Computed values

We ran r2SCAN meta-GGA on GeSiCSn (space group Cc, no. 9) (at a pressure of 5 GPa) and found that its lowest optical phonon at the zone centre (negative if imaginary) is 100.9 cm⁻¹.
When RuPtCuAl (space group F4̄3m, no. 216) is calculated with DFT (PBEsol), the lowest optical phonon at the zone centre (negative if imaginary) is 158.4 cm⁻¹, the electron-phonon coupling constant λ is 0.312 and the electrons' mean free path at 300 K is 5.777 nm.